DFT results

1. interstitial O at the asymmetric 70° grain boundary (10 -6 -4 1)/(8 -6 -2 -9) in hcp Ru, site ranked 41 of 137 from the most stable by a learned potential, 0.99 solute atoms per nm²: RPBE (remark: not checked against measurements; it moved off that site as it relaxed) segregation energy from its most stable site in bulk Ru (negative if bound) -1.60 eV